First-principles data

Ga2In2Sb3As in P3m1, no. 156, under biaxial strain of +1.5% in the (0001) plane by PET-MAD-S 1.6 (machine-learned potential) -> softest optical mode frequency at q = 0 (negative if unstable) 33.08 1/cm
WO3 (tungstic oxide) in P-421m, no. 113, under biaxial strain of +1.5% in the (001) plane by LDA -> calculated Eg 1.56 eV; vs expt.: unstrained WO3 (phase not stated): band gap 2.8 eV (orthorhombic)